Calculated properties

* tungsten niobium sulfide (WNbS4) in P-6m2: r2SCAN+D3(BJ) DOS near EF (about ±0.4 eV) 0.366 states/eV per atom
* 4H-NbSe2 in P-6m2, Si substituting for Se (site 4 of 4), 3.12% Si: PBEsol+DMFT maximum PM-phase persistent d-shell moment 0.266 μB, largest instantaneous d-electron local moment 1.719 μB
* Sr2Zn4InAl3 in P-4m2, neutral Al-on-Zn antisite (site 1 of 3), 30-atom cell: HSE03 DOS near EF (about ±0.4 eV) 0.317 states/eV per atom
* Hf2VPt intermetallic in P4/mmm, (110)-oriented surface, slab thickness = 9.2 Å: DFT (PBEsol) electron work function 4.13 eV
* YTa2Ni9 intermetallic in R-3m, neutral missing Ni atom (V_Ni) (10-fold site), supercell size: 36 atoms: DFT (r2SCAN) DOS near EF (about ±0.4 eV) 0.976 states/eV per atom
* hafnium nickel phosphide (HfNiP) in P6_3/mmc, (11-20)-oriented surface, slab thickness = 5.5 Å: DFT (PBEsol) surface formation energy 2.34 J/m^2
* ordered Ba0.5Sr0.5WO4 in I-4m2: hybrid DFT (HSE06) calculated energy gap 6.20 eV
* strontium calcium gallium germanide (Sr2CaGa2Ge2) in Immm: DFT (r2SCAN) volume per atom 26.5 Å³/atom